Calculated properties

| Formula | Space group | Case | Theory | Remark | Result |
|---|---|---|---|---|---|
| Al3Zr | I4/mmm | interstitial N next to a vacancy of Zr, D023 structure | PBEsol + defect scattering theory | not checked against measurements; another form has nearly the same energy | Δρ0,avg/c in the dilute limit 44.8 μΩ cm per at.% |
| intermetallic Al2La | Fd-3m, no. 227 | vacancy–N complex (V(Al)–N(i)) | RPBE + defect scattering theory | not checked against measurements | residual resistivity increase per at.% of defects, dilute limit 43.5 μΩ cm per at.% |
| intermetallic Zr4Al3 | P6/mmm, no. 191 | C at a vacancy of Al near Al on Zr's site, replacing one 2d Zr atom | RPBE + defect scattering theory | not checked against measurements; another form may be the real one | Δρ0,avg/c in the dilute limit 38.0 μΩ cm per at.% |
| intermetallic Al6Re | Cmcm, no. 63 | vacancy–O complex (V(Al)–O(i)), vacancy on the 8e Al site | RPBE + defect scattering theory | not checked against measurements; only the initial slope, as a whole at.% may add far less; probably only metastable against splitting into two defects | Δρ0,avg/c in the dilute limit 63.3 μΩ cm per at.% |
| intermetallic Al8Mo3 | C2/m, no. 12 | vacancy–C complex (V(Al)–C(i)), vacancy on the 4i Al site whose nearest neighbor is Al at 2.68 Å, cell with β = 101° | RPBE + defect scattering theory | not checked against measurements; only the initial slope, as a whole at.% may add far less; may not be converged with the cell's size; it's magnetic in only some functionals | Δρ0,avg/c in the dilute limit 4940 μΩ cm per at.% |
| intermetallic Al3Lu | Pm-3m, no. 221 | vacancy–N complex (V(Lu)–N(i)) | r2SCAN + defect scattering theory | not checked against measurements | residual resistivity increase per at.% of defects, dilute limit 24.2 μΩ cm per at.% |
| niobium disilicide | P6_222, no. 180 | N substituting for Si in an off-center position | LAK + defect scattering theory | not checked against measurements | Δρ0,avg/c in the dilute limit 74.7 μΩ cm per at.% |
| hafnium monosilicide | Pnma, no. 62 | single additional Hf atom, having taken the site of one Si, which it pushed off | r2SCAN + defect scattering theory | not checked against measurements; only the initial slope, as a whole at.% may add far less; less reliable, as a host atom has left its site; spin-orbit coupling would change it | Δρ0,avg/c in the dilute limit 124 μΩ cm per at.%; specific residual resistivity along the a axis (dilute limit) 121 μΩ cm per at.%; dρ_0,b/dc (c → 0) 112 μΩ cm per at.%; out-of-plane (c-axis) residual resistivity per at.%, dilute limit 140 μΩ cm per at.% |